First-principles data

[DFT (r2SCAN)] triclinic Co2Pd3O9 (space group P-1, No. 2): E_f = -0.72 eV/atom